Computed values

## LiGaSnSe4 (space group I-4, tetragonal)
r2SCAN+rVV10 shifted to the HSE06 gap results
index of refraction at 589 nm for light polarized perpendicular to the c-axis: 2.72
index of refraction for c-polarized light (589 nm): 2.78

## LiSrTa2O6F (space group Imma)
r2SCAN shifted to the HSE06 gap results
refractive index na at 589 nm: 1.97
refractive index for 589 nm light polarised parallel to the b-axis: 2.03
index of refraction for c-polarized light (589 nm): 2.00

## YAcO2S (space group P4mm)
r2SCAN shifted to the HSE06 gap results
index of refraction at 589 nm for light polarized perpendicular to the c-axis: 2.10
index of refraction for c-polarized light (589 nm): 2.09

## Rb2V4O9 (space group P4_2/m, tetragonal)
r2SCAN+U shifted to the HSE06 gap results
index of refraction at 589 nm for light polarized perpendicular to the c-axis: 1.84
index of refraction for c-polarized light (589 nm): 1.99

## C14H17N3O2 (space group P-1)
r2SCAN+rVV10 shifted to the HSE06 gap results
principal refractive index at 589 nm (29° from b): 1.52
refractive index at 589 nm at 35° to the c axis: 1.82
index of refraction at 57° to the a-axis for a wavelength of 589 nm: 2.02

## CsCuThSe3 (space group Cmcm, orthorhombic)
r2SCAN+rVV10 shifted to the HSE06 gap results
refractive index na at 589 nm: 2.63
refractive index for 589 nm light polarised parallel to the b-axis: 2.38
index of refraction for c-polarized light (589 nm): 2.66

## TlSn2Br5 (space group I4/mcm, tetragonal)
r2SCAN+rVV10 shifted to the HSE06 gap results
index of refraction at 589 nm for light polarized perpendicular to the c-axis: 2.60
index of refraction for c-polarized light (589 nm): 2.47

## AuScSnS3 (space group Cmcm)
r2SCAN shifted to the HSE06 gap results
refractive index na at 589 nm: 4.39
refractive index for 589 nm light polarised parallel to the b-axis: 5.39
index of refraction for c-polarized light (589 nm): 3.89

## Y2MgVO6 (space group P21/c)
r2SCAN+U shifted to the HSE06 gap results
index of refraction at 8° to the a-axis for a wavelength of 589 nm: 2.08
refractive index for 589 nm light polarised parallel to the b-axis: 2.09
index of refraction at 589 nm almost perpendicular to the ab-plane: 2.15

## K2Li2ZrSe4 (space group C2/m, monoclinic)
r2SCAN shifted to the HSE06 gap results
refractive index for 589 nm light polarised parallel to the b-axis: 2.70
refractive index at 589 nm at 7° to the c axis: 2.65
principal refractive index at 589 nm (axis close to the bc-plane normal): 2.74

## Bi2BrF5 (space group Immm, orthorhombic)
r2SCAN shifted to the HSE06 gap + SOC results
refractive index na at 589 nm: 2.21
refractive index for 589 nm light polarised parallel to the b-axis: 1.94
index of refraction for c-polarized light (589 nm): 2.38

## lanthanum vanadate (LaVO4) (space group I4_1/a, tetragonal)
r2SCAN shifted to the HSE06 gap results
index of refraction at 589 nm for light polarized perpendicular to the c-axis: 2.20
index of refraction for c-polarized light (589 nm): 2.13

## K3Au3As2 (space group R-3m, rhombohedral)
r2SCAN+rVV10 shifted to the HSE06 gap results
index of refraction at 589 nm for light polarized perpendicular to the c-axis: 4.34
index of refraction for c-polarized light (589 nm): 3.36

## AgIBr2 (space group C2/m, monoclinic)
r2SCAN+rVV10 shifted to the HSE06 gap results
refractive index for 589 nm light polarised parallel to the b-axis: 2.05
index of refraction at 28° to the a-axis for a wavelength of 589 nm: 2.13
refractive index at 589 nm at 29° to the c axis: 4.63

## MnH10As4O16 (space group P-1)
r2SCAN+U+rVV10 shifted to the HSE06 gap results
refractive index at 589 nm at 43° to the c axis: 1.62
principal refractive index at 589 nm (30° from b): 1.66
index of refraction at 33° to the a-axis for a wavelength of 589 nm: 1.69

## CaNd2S2F4 (space group I4/mmm, tetragonal)
r2SCAN shifted to the HSE06 gap results
index of refraction at 589 nm for light polarized perpendicular to the c-axis: 2.24
index of refraction for c-polarized light (589 nm): 2.06